Computed values

| Formula | System | Method | Remark | lg(k$_f$/s⁻¹), ZPE-corrected, at 125 °C | lg(k$_f$/s⁻¹), ZPE-corrected, at 400 °C |
|---|---|---|---|---|---|
| near-interface oxygen vacancy in a-HfO$_2$/a-In$_3$GaZn$_2$O$_8$ | 1.2 Å into the amorphous In3GaZn2O8 from interface 1, total charge +2, reaction: H in the O vacancy + H on a nearby anion → the vacancy + H2 | HSE06 + transition-state theory with a kT/h prefactor | one path at one site in one model; the H2 is bound to the site; not checked against measurements | -18.6 | -5.5 |
| regular Si–Si linkage near the (001) Si/SiO$_2$ interface (model #3) | 1.6 Å into the Si from interface 1, total charge 0, reaction: Si-Si + H2 → Si-H + H-Si | r2SCAN+rVV10 + transition-state theory with a kT/h prefactor | one path at one site in one model; the reactants have a lower arrangement; not checked against measurements | -5.8 | 2.1 |